Hf2ZrFe6Al3 (Immm); GGA-PBEsol; mass density: 9.036 g/cm^3; mean NN distance: 2.575 Å; cell parameter a: 4.215 Å; b lattice parameter: 5.961 Å; cell length c: 12.64 Å; average distance d$_{avg}$ from Hf to the 8 nearest atoms: 2.580 Å
monoclinic WCuS$_4$ (C2/c); r2SCAN+rVV10; mass density: 5.133 g/cm^3; mean NN distance: 2.235 Å; cell parameter a: 7.495 Å; b lattice parameter: 15.84 Å; cell length c: 5.359 Å; ∠(a, c) of the conventional cell: 130.2 °
monoclinic Ga$_2$LaAg$_3$O$_6$ (C2/m); HSE; mass density: 6.881 g/cm^3; mean NN distance: 2.071 Å; cell parameter a: 5.580 Å; b lattice parameter: 9.685 Å; cell length c: 6.494 Å; ∠(a, c) of the conventional cell: 106.3 °
monoclinic Pt$_2$Co$_2$Pd$_4$Fe (C2/m); GGA-PBEsol; mass density: 13.41 g/cm^3; mean NN distance: 2.604 Å; cell parameter a: 8.453 Å; b lattice parameter: 3.811 Å; cell length c: 8.002 Å; ∠(a, c) of the conventional cell: 108.1 °